Computed values

V in Im-3m (+2% biaxial strain in the (111) plane) was studied in MACE-MPA-0 (machine-learned potential), where its energy relative to the unstrained cell equals 0.818 meV/atom and its mean in-plane stress, positive in tension equals 0.449 GPa.